At the Tersoff (force field) level, Ge2Si3 in C2/m, #12 (under biaxial strain of +1.2% in the (001) plane) shows an energy relative to the unstrained cell of 2.917 meV/atom and a mean in-plane stress, positive in tension of 1.837 GPa.